DFT results

RbMg(SO4)2 (P-3) by r²SCAN -> atomic volume 14.8 Å³/atom
TlCuPuBr6 (C2/c) by r2SCAN+U+rVV10 -> atomic volume 32.8 Å³/atom